Simulation summary

When rhombohedral Bi2Te3 (R-3m) (scheme: MBD-FI, parts: layers) is calculated with HSE06+TS (on r2SCAN+rVV10's structures), the E_exf (HSE06+TS) is 16.6 meV/Å^2.

When 1T-stannic sulfide (scheme: MBD-FI, parts: layers) is calculated with HSE06+TS (on r2SCAN+rVV10's structures), the E_exf (HSE06+TS) is 17.1 meV/Å^2.